FeCoPtNi (space group Pmmm), +1% biaxial strain in the (001) plane / PBE / electronic DOS in a window of about ±0.2 eV centered on the Fermi energy: 0.722 states/eV per atom / DOS spin polarization near EF: -52.86 % / maximum spin magnetic moment on a single atom: 2.917 μB / E_strained − E_unstrained: 2.440 meV/atom / mean biaxial stress (tension positive): 3.053 GPa